Calculated properties

We ran PET-MAD-S 1.6 (machine-learned potential) on a BiPtSe(001) slab (space group P213) (6.4 Å film) and found that its E_surf is 0.50 J/m^2.

When a Mo2W3(010) slab (space group Fmmm) (8.9 Å film) is calculated with EAM (force field), the E_surf is 2.41 J/m^2.

When an AlAu(101) slab (space group P4/nmm) (8.8 Å film) is calculated with HSE06 (remark: doubtful: it includes the strain energy of another functional's geometry), the E_surf is 1.14 J/m^2.

We ran r2SCAN on an Al2Au8Y(110) slab (space group C2/m) (4.0 Å film) and found that its E_surf is 0.93 J/m^2.

When a Cd2OSe(100) slab (space group Cmc21) (3.7 Å film) is calculated with MACE-MPA-0 (machine-learned potential), the E_surf is 0.24 J/m^2.

We ran PET-OMAD-S (machine-learned potential) on a BaSbAs(11-20) slab (space group P3m1) (9.6 Å film) (remark: doubtful) and found that its E_surf is 0.31 J/m^2.

We ran GAM on the (101) surface of Hf3Si2 (space group P4/mbm) (8.0 Å film) (remark: doubtful: it includes the strain energy of another functional's geometry) and found that its E_surf is 2.99 J/m^2.

We ran HSE06 on a CdCu2GeS3Te(010) slab (space group Cm) (15.8 Å film) and found that its E_surf is 0.38 J/m^2.

We ran HSE06 on a NbTa3C2N2(11-20) slab (space group P-6m2) (6.0 Å film) (remark: doubtful: it includes the strain energy of another functional's geometry) and found that its E_surf is 2.97 J/m^2.

We ran PBEsol on a Pt2RhGe4(010) slab (space group C2/m) (6.7 Å film) and found that its E_surf is 1.35 J/m^2.

When a ZnRh5W4(101) slab (space group P4/mmm) (8.2 Å film) is calculated with r2SCAN+SOC (remark: doubtful: it includes the strain energy of another functional's geometry), the E_surf is 3.00 J/m^2.

When the (110) surface of Ir3Rh2 (space group I4/mmm) (3.8 Å film) is calculated with r2SCAN+SOC (remark: doubtful: it includes the strain energy of another functional's geometry), the E_surf is 2.92 J/m^2.